Simulation summary

ordered Hg0.5Cd0.5I (R3m, No. 160) | r2SCAN+rVV10 | splitting of the top two valence bands 0.39 eV